Simulation summary

* lithium aluminum oxide (LiAlO₂) [P4₁2₁2, No. 92]: HSE06 hybrid DFT calculated VBM–CBM gap 6.55 eV
* Al₁₅Ga₁₆Si₂As₃₁ [Cm, No. 8]: r2SCANh calculated VBM–CBM gap 1.70 eV